{"formula": "BaInSnH", "sg": "P3m1", "case": "Ga substituting for In, 25% Ga", "xc": "DSH", "calculated maximum gap around the Fermi energy [eV]": 0.748, "calculated HOMO-LUMO energy gap ΔE_HL [eV]": 0.748}
{"formula": "TiCu2Ga", "sg": "No. 225", "xc": "r2SCAN+D3(BJ)", "near-Fermi-level density of states (DOS, window half-width ≈ 0.4 eV) [states/eV per atom]": 0.389}